According to r2SCAN+rVV10, triclinic Pb₅Bi₂O₄F₈ (P1̄) has a volume of 17.9 A^3/atom.